| formula | space group | system | theory | result | experiment |
|---|---|---|---|---|---|
| WAs2O7 | P1 | neutral O vacancy, O-rich | r²SCAN | energy of formation 0.7 eV | - |
| SrCdB8O14 | #6 | - | HSE | computed bandgap 5.5 eV | - |
| MnPdGe | #46 | (231) facet | r²SCAN | γ_surf 1.1 J/m^2 | - |
| 3R-MoSe2 | #160 | - | r2SCAN+rVV10 | volumetric mass density 6.81 g/cc; energy relative to competing phases -235 meV atom⁻¹; cohesive energy 4.56 eV per atom | MoSe2 (2H, P63/mmc): density 6.9 g/cm³; MoSe2 (P63/mmc): cohesive energy 4.55 eV per atom (heats of formation) |
| Ni7CuGe4 | Pm | - | r²SCAN | bulk modulus K 180 GPa | - |
| Cs4Li3MgSbTe3 | #12 | - | HSE06+D3 | E_form -1.1 eV per atom | - |
| LuTeBr | #59 | Se_Br | the study of a defect (r2SCAN+rVV10, against HSE06's band edges, with one trapped carrier's self-interaction removed) | defect formation energy E_f (EF at midgap, most favorable chemical potentials) 0.49 eV | - |
| BaLa8 | #139 | - | r2SCAN+rVV10 | E_form 0.1 eV per atom | - |
| Pd8AuZn2 | #12 | (51-1) facet | the study of adsorption in HSE06+D4 (starting from r2SCAN's structures) | adsorption energy ΔE_H calculated with HSE06+D4 -0.82 eV; adsorption energy ΔE_S calculated with HSE06+D4 -1.63 eV; hydrogen adsorption energy minus sulfur adsorption energy using HSE06 with the D4 dispersion correction 0.80 eV | - |
| Ta2AlC | P-3m1 | - | r²SCAN | volumetric mass density 11.46 g/cc; energy relative to competing phases 114 meV atom⁻¹; cohesive energy 7.26 eV per atom; DOS at the Fermi level 0.31 per eV per atom | Ta2AlC (P63/mmc): density 11.82 g/cm³ |
| NaSr4SiS4 | #5 | - | r²SCAN | volumetric mass density 3.27 g/cc; energy relative to competing phases 34 meV atom⁻¹; cohesive energy 4.42 eV per atom | - |
| Cs2NaYH6 | #225 | - | r2SCAN+U ΔSCF, scaled to measurement | estimated E_abs (Ce³⁺, lowest 4f→5d) 2.26 eV | - |
| Nb6BiTe | #200 | - | revTPSS | E_form -0.2 eV per atom | - |
| GeS | #142 | - | r2SCAN+rVV10 | magnetic moment 0.0 μ_B/atom | - |
| Y4PoTe5 | Fdd2 | - | r2SCAN+rVV10 | bulk modulus K 35 GPa | - |
| Os3Ir | #194 | (0001) facet, slab: large | r²SCAN | E_ads of H2O (r2SCAN) -0.57 eV; E_ads of NH3 (r2SCAN) -1.18 eV; H2O adsorption energy minus NH3 adsorption energy with the r2SCAN meta-GGA functional 0.62 eV | - |